DFT results

compound  symmetry  system  functional  remark  result
Fe1 Mn1 Ni2  Pmm2, No. 25  under uniaxial strain of -3.6% in the [100] direction  MACE-MPA-0 (machine-learned potential)  -  energy relative to the unstrained structure 10.39 meV/atom; uniaxial stress σ (positive in tension) -8.282 GPa
tausonite (SrTiO3)  -  under biaxial strain of +1.6% in the (110) plane  MS2  -  energy relative to the unstrained structure 6.548 meV/atom; average in-plane normal stress (+ tensile, − compressive) 5.767 GPa
Nb2O5  Cmmm  -1.2% uniaxial strain along [100]  r²SCAN  doubtful: it includes the strain energy of another functional's geometry  energy relative to the unstrained structure 0.136 meV/atom
Ba3 O9 Ti2 Zr1  Cmm2, No. 35  biaxially strained by +1.6% in the (100) plane, cell otherwise fixed  GGA-PBEsol  -  energy relative to the unstrained structure 6.436 meV/atom; average in-plane normal stress (+ tensile, − compressive) 4.904 GPa
open-framework Si (Si24)  Cmcm, No. 63  under biaxial strain of -1.5% in the (001) plane  GGA-PBE  -  energy relative to the unstrained structure 5.932 meV/atom; average in-plane normal stress (+ tensile, − compressive) -2.905 GPa
Hg2 S3 Te1 Zn2  P3m1, No. 156  under +2.25% shear between [1-100] and [0001]  PET-OMAD-S (machine-learned potential)  -  energy relative to the unstrained structure 0.702 meV/atom; shear stress 0.403 GPa
CuPt-type GaAs0.5Sb0.5  -  +3% [0001] uniaxial strain, lateral dimensions fixed  MACE-MPA-0 (machine-learned potential)  -  energy relative to the unstrained structure 7.186 meV/atom; uniaxial stress σ (positive in tension) 2.790 GPa
Pd1 Se1  P42/m, No. 84  under biaxial strain of +3% in the (001) plane  GGA-PBE  -  energy relative to the unstrained structure 13.30 meV/atom; average in-plane normal stress (+ tensile, − compressive) 3.339 GPa
MgZnSe2  P3m1  -0.5% uniaxial strain along [1-100]  MACE-MPA-0 (machine-learned potential)  -  energy relative to the unstrained structure 0.112 meV/atom; uniaxial stress σ (positive in tension) -0.280 GPa
As1 In3 P1 Sb1  Imm2, No. 44  under biaxial strain of -0.75% in the (100) plane  PET-MAD-S 1.6 (machine-learned potential)  -  energy relative to the unstrained structure 1.045 meV/atom; average in-plane normal stress (+ tensile, − compressive) -0.766 GPa
ordered W0.5Mo0.5Se2  P-3m1, No. 164  under biaxial strain of +4.5% in the (0001) plane  GFN1-xTB (tight binding)  -  energy relative to the unstrained structure 40.13 meV/atom; average in-plane normal stress (+ tensile, − compressive) 6.890 GPa
ordered In0.5Ga0.5S  -  2D form, uniaxial strain of +3% in the sheet plane, transverse to the shortest primitive vector, no Poisson relaxation  MACE-MPA-0 (machine-learned potential)  -  energy relative to the unstrained structure 5.363 meV/atom; uniaxial stress (tension positive) 1.777 N/m
Fe2 Mg1 O4  I41/amd, No. 141  under uniaxial strain of -1.6% in the [100] direction  rigid-ion Morse (force field)  doubtful  energy relative to the unstrained structure 1.676 meV/atom; uniaxial stress σ (positive in tension) -3.243 GPa
Hg1 Mg2 O4 Zn1  P4mm, No. 99  under +3.6% shear between [110] and [001]  PET-MAD-S 1.6 (machine-learned potential)  -  energy relative to the unstrained structure 1.912 meV/atom; shear stress 1.476 GPa
K2 S3  Cmc21, No. 36  under biaxial strain of -3% in the (001) plane  WC  -  energy relative to the unstrained structure 6.542 meV/atom; average in-plane normal stress (+ tensile, − compressive) -1.347 GPa
Mo1 S3 Se3 W2  Cm, No. 8  under biaxial strain of +1.6% in the (001) plane  optB88-vdW  -  energy relative to the unstrained structure 3.563 meV/atom; average in-plane normal stress (+ tensile, − compressive) 1.828 GPa
Ga4 N1 P3  Cm, No. 8  biaxially strained by +2.4% in the (010) plane, cell otherwise fixed  GGA-PBE  -  energy relative to the unstrained structure 13.26 meV/atom; average in-plane normal stress (+ tensile, − compressive) 4.605 GPa
Te1 Zn1  F-43m, No. 216  under biaxial strain of -0.8% in the (001) plane  GGA-PBEsol  -  energy relative to the unstrained structure 0.833 meV/atom; average in-plane normal stress (+ tensile, − compressive) -0.551 GPa
GeSi3  C2  -3% biaxial strain in the (001) plane  Tersoff (force field)  -  energy relative to the unstrained structure 19.74 meV/atom; average in-plane normal stress (+ tensile, − compressive) -4.962 GPa
N3 Sc2 Y1  C2/m, No. 12  biaxially strained by +3% in the (100) plane, cell otherwise fixed  r²SCAN  doubtful  energy relative to the unstrained structure 31.68 meV/atom
Ga4PAs2Sb  R3m  +3% biaxial strain in the (0001) plane  GGA-PBEsol  -  energy relative to the unstrained structure 17.71 meV/atom; average in-plane normal stress (+ tensile, − compressive) 3.929 GPa
Mg1 S2 Se2 Zn3  P3m1, No. 156  under uniaxial strain of +1% in the [1-100] direction  SevenNet-0 (machine-learned potential)  -  energy relative to the unstrained structure 0.452 meV/atom; uniaxial stress σ (positive in tension) 0.640 GPa
Ba1 Hf2 O6 Sr1  P4/mmm, No. 123  biaxially strained by +1.6% in the (110) plane, cell otherwise fixed  GGA-PBEsol  -  energy relative to the unstrained structure 8.477 meV/atom; average in-plane normal stress (+ tensile, − compressive) 6.139 GPa
As2 Ga1 In3 Sb2  Cm, No. 8  under biaxial strain of -1.2% in the (010) plane  PET-OMat-S (machine-learned potential)  -  energy relative to the unstrained structure 2.659 meV/atom; average in-plane normal stress (+ tensile, − compressive) -1.119 GPa
Fe1 Ge2 Pt1  P21, No. 4  under biaxial strain of -2.4% in the (001) plane  PET-OMat-S (machine-learned potential)  -  energy relative to the unstrained structure 5.713 meV/atom; average in-plane normal stress (+ tensile, − compressive) -2.858 GPa
CrO3  Ama2  -0.8% biaxial strain in the (010) plane  PET-MAD-S 1.6+D3(BJ) (machine-learned potential)  -  energy relative to the unstrained structure 0.303 meV/atom; average in-plane normal stress (+ tensile, − compressive) -0.453 GPa
Ni1 Pt1 Si2  Pmc21, No. 26  under uniaxial strain of +1% in the [010] direction  r2SCAN+rVV10  doubtful: it includes the strain energy of another functional's geometry  energy relative to the unstrained structure 2.273 meV/atom
Cu2FeSiTe4  Fmm2  +1.6% biaxial strain in the (001) plane  SevenNet-0 (machine-learned potential)  -  energy relative to the unstrained structure 1.645 meV/atom; average in-plane normal stress (+ tensile, − compressive) 0.648 GPa
Na2 O3 Zn2  P43212, No. 96  under biaxial strain of +2% in the (100) plane  PET-OMat-S+D3(BJ) (machine-learned potential)  -  energy relative to the unstrained structure 3.155 meV/atom; average in-plane normal stress (+ tensile, − compressive) 2.029 GPa
ordered Mg0.5Zn0.5O  P4/mmm, No. 123  under biaxial strain of +1% in the (001) plane  WC  -  energy relative to the unstrained structure 1.494 meV/atom; average in-plane normal stress (+ tensile, − compressive) 2.655 GPa
Hf1 O6 Pb2 Ti1  P4mm, No. 99  biaxially strained by +1.6% in the (001) plane, cell otherwise fixed  MACE-MPA-0 (machine-learned potential)  -  energy relative to the unstrained structure 7.017 meV/atom; average in-plane normal stress (+ tensile, − compressive) 4.895 GPa
Co12 Nb1 Ti3  Cmmm, No. 65  under biaxial strain of -1.5% in the (010) plane  PET-OMat-S (machine-learned potential)  -  energy relative to the unstrained structure 6.373 meV/atom; average in-plane normal stress (+ tensile, − compressive) -5.943 GPa